First-principles data

According to GGA-PBEsol, In replacing Si (InSi) in SrRh6Ge3Si in P-6m2, #187 (substituted fraction x = 1/6) has a mean density of states in a window of roughly ±0.4 eV centred on E_F of 0.432 states/eV per atom.